Within HSE06 hybrid DFT, magnesium orthotellurate (Mg3TeO6) [R-3] is found to have a calculated electronic band gap of 5.16 eV.
Within r2SCAN meta-GGA, YAu2Si2 [I4/mmm] is found to have an E_form of -0.59 eV per atom.
Within r2SCAN meta-GGA, Hf6BeN4 [C2/m] is found to have a V/N of 13.3 Å^3/atom.
The (100) face of AlCo4Fe3 [P4/mmm] was studied in RPBE, where its RPBE E_ads(H2O, molecular) equals -0.18 eV.